First-principles data

Formula, Space group, Theory, Result
Zn9Zr2Ca, R-3m, r²SCAN, n(Zr 4d) per atom summed over filled states 3.6; occupied Zr 4d band center relative to the Fermi level -1.58 eV; n(Zn 3d) per atom summed over filled states 10; occupied Zn 3d band center relative to the Fermi level -7.48 eV
MnGe2Te2F2, P-4m2, r²SCAN, n(Mn 3d) per atom summed over filled states 5.4; band center ε_3d − E_VBM of occupied Mn states -3.59 eV; n(Ge 4s) per atom summed over filled states 1.9; band center ε_4s − E_VBM of occupied Ge states -7.46 eV; n(Ge 4p) per atom summed over filled states 1.3; band center ε_4p − E_VBM of occupied Ge states -4.81 eV
Pt2CuIn4, R-3m, r²SCAN, n(Pt 5d) per atom summed over filled states 9.1; occupied Pt 5d band center relative to the Fermi level -3.42 eV; n(Cu 3d) per atom summed over filled states 9.7; occupied Cu 3d band center relative to the Fermi level -2.93 eV; n(In 5s) per atom summed over filled states 1.2; occupied In 5s band center relative to the Fermi level -5.51 eV
SrCa2Ga6, P6/mmm, r²SCAN, n(Ga 4s) per atom summed over filled states 1.1; occupied Ga 4s band center relative to the Fermi level -6.61 eV; n(Ga 4p) per atom summed over filled states 2.6; occupied Ga 4p band center relative to the Fermi level -2.28 eV
VYTlCl6, P-31c, r2SCAN+U+rVV10, n(Cl 3p) per atom summed over filled states 5.5; band center ε_3p − E_VBM of occupied Cl states -3.49 eV
Cd2FeGeO4, P1, r2SCAN+U, n(Cd 4d) per atom summed over filled states 10; band center ε_4d − E_VBM of occupied Cd states -8.50 eV; n(Fe 3d) per atom summed over filled states 6.2; band center ε_3d − E_VBM of occupied Fe states -4.31 eV; n(Ge 4s) per atom summed over filled states 0.5; band center ε_4s − E_VBM of occupied Ge states -9.07 eV
Y4CaS6, Cmcm, r²SCAN, n(Y 4d) per atom summed over filled states 2.0; n(S 3p) per atom summed over filled states 4.8; occupied S 3p band center relative to the Fermi level -4.58 eV
Ba16Nb5N19, P-1, r²SCAN, n(Ba 5p) per atom summed over filled states 5.9; band center ε_5p − E_VBM of occupied Ba states -12.32 eV; n(Nb 4d) per atom summed over filled states 3.4; band center ε_4d − E_VBM of occupied Nb states -2.38 eV; n(N 2p) per atom summed over filled states 4.4; band center ε_2p − E_VBM of occupied N states -1.39 eV
MnNiBi2O6, C2/c, r2SCAN+U, n(Mn 3d) per atom summed over filled states 4.8; band center ε_3d − E_VBM of occupied Mn states -4.17 eV; n(O 2p) per atom summed over filled states 5.0; band center ε_2p − E_VBM of occupied O states -2.98 eV
YPSe, Pnma, r²SCAN, n(Y 4d) per atom summed over filled states 2.0; n(P 3p) per atom summed over filled states 3.5; n(Se 4p) per atom summed over filled states 4.6; occupied Se 4p band center relative to the Fermi level -2.49 eV
Pb3Zn3WO14P2, P321, r²SCAN, n(Pb 6s) per atom summed over filled states 1.9; band center ε_6s − E_VBM of occupied Pb states -4.93 eV; n(Pb 6p) per atom summed over filled states 0.8; band center ε_6p − E_VBM of occupied Pb states -2.91 eV; n(Zn 3d) per atom summed over filled states 9.9; band center ε_3d − E_VBM of occupied Zn states -4.00 eV
Nb10Ge6N, P-31m, r²SCAN, n(N 2p) per atom summed over filled states 4.0; occupied N 2p band center relative to the Fermi level -6.06 eV
CmPoCl, Pnma, r2SCAN+rVV10, per-atom curium 6d orbital population (occupied states) 1.8; per-atom curium 5f orbital population (occupied states) 7.1; occupied Cm 5f band center relative to the VBM -3.69 eV; n(Po 6p) per atom summed over filled states 4.4; band center ε_6p − E_VBM of occupied Po states -1.74 eV; n(Cl 3p) per atom summed over filled states 5.3
ZrLi2N2, P-3m1, r²SCAN, n(Zr 4d) per atom summed over filled states 2.1; band center ε_4d − E_VBM of occupied Zr states -2.86 eV; n(N 2p) per atom summed over filled states 4.5; band center ε_2p − E_VBM of occupied N states -2.16 eV
Fe3Ni7Pd2, C2/m, r²SCAN, n(Fe 3d) per atom summed over filled states 6.6; occupied Fe 3d band center relative to the Fermi level -3.33 eV; n(Ni 3d) per atom summed over filled states 8.8; occupied Ni 3d band center relative to the Fermi level -2.12 eV; n(Pd 4d) per atom summed over filled states 9.3; occupied Pd 4d band center relative to the Fermi level -3.81 eV
Zr4AgSe8, R-3m, r2SCAN+rVV10, n(Ag 4d) per atom summed over filled states 9.8; occupied Ag 4d band center relative to the Fermi level -4.28 eV; n(Zr 4d) per atom summed over filled states 2.7; n(Se 4p) per atom summed over filled states 4.6; occupied Se 4p band center relative to the Fermi level -3.52 eV
Sc12Mg3Zr, P4/mmm, r²SCAN, n(Sc 3d) per atom summed over filled states 1.9; occupied Sc 3d band center relative to the Fermi level -0.86 eV; n(Zr 4d) per atom summed over filled states 3.4; occupied Zr 4d band center relative to the Fermi level -0.98 eV
C12H14O16Zn3, P-1, r2SCAN+rVV10, n(Zn 3d) per atom summed over filled states 10; band center ε_3d − E_VBM of occupied Zn states -4.09 eV; n(H 1s) per atom summed over filled states 0.5; band center ε_1s − E_VBM of occupied H states -5.50 eV; n(C 2p) per atom summed over filled states 2.3; band center ε_2p − E_VBM of occupied C states -5.18 eV
Pt2PdLa2, Immm, r²SCAN, n(La 5d) per atom summed over filled states 2.1; occupied La 5d band center relative to the Fermi level -2.83 eV; n(La 4f) per atom summed over filled states 0.2; occupied La 4f band center relative to the Fermi level -2.56 eV; n(Pd 4d) per atom summed over filled states 9.3; occupied Pd 4d band center relative to the Fermi level -2.86 eV
Ca2AlO3Cl, P4/nmm, r2SCAN+rVV10, n(Al 3p) per atom summed over filled states 0.7; band center ε_3p − E_VBM of occupied Al states -4.16 eV; n(O 2p) per atom summed over filled states 5.3; band center ε_2p − E_VBM of occupied O states -2.55 eV; n(Cl 3p) per atom summed over filled states 5.7; band center ε_3p − E_VBM of occupied Cl states -3.02 eV
Cr2CoRbO8, P-1, r2SCAN+U, n(Rb 4p) per atom summed over filled states 6.0; band center ε_4p − E_VBM of occupied Rb states -8.64 eV; n(Co 3d) per atom summed over filled states 7.1; band center ε_3d − E_VBM of occupied Co states -2.27 eV; n(Cr 3d) per atom summed over filled states 3.9; band center ε_3d − E_VBM of occupied Cr states -3.95 eV
La2Pt5Ga4, Fmmm, r²SCAN, n(La 5d) per atom summed over filled states 2.0; occupied La 5d band center relative to the Fermi level -3.10 eV; n(La 4f) per atom summed over filled states 0.2; occupied La 4f band center relative to the Fermi level -2.21 eV; n(Pt 5d) per atom summed over filled states 8.9; occupied Pt 5d band center relative to the Fermi level -3.89 eV
ReSi2O15P3, P-1, r²SCAN, n(O 2p) per atom summed over filled states 5.0; band center ε_2p − E_VBM of occupied O states -3.22 eV
Fe2O7C2, C2/c, r2SCAN+U+rVV10, n(Fe 3d) per atom summed over filled states 5.7; band center ε_3d − E_VBM of occupied Fe states -5.07 eV; n(C 2p) per atom summed over filled states 1.4; band center ε_2p − E_VBM of occupied C states -6.31 eV; n(O 2p) per atom summed over filled states 4.8; band center ε_2p − E_VBM of occupied O states -3.27 eV